Formula  Space group  System  Functional  Remark  (+/0) donor level above the valence band [eV]  (+/0) donor level below the conduction band [eV]
orthorhombic Sc₂TeS₂  Immm, #71  Cl_S defect  DFT-HSE06  further charges may be stable  1.50  0.03